crystal & case & theory & remark & result \\
\hline
a 6-atom Co cluster on α-cristobalite SiO2(101) with 4.9 NH2 per nm² & unreacted with the surface & DFT (PBEsol) & the same calculation in r2SCAN+rVV10 missed its lab check; may include a change of the surface itself; the surface is metastable, as it has a lower form; the flat form isn't level & energy of the heaped or upright form less the flat-lying form -2.35 eV \\
a single Sb adatom on Zn(0001) & - & DFT (PBEsol) & not checked against measurements & adsorption energy from the free atom (negative if bound) -2.610 eV \\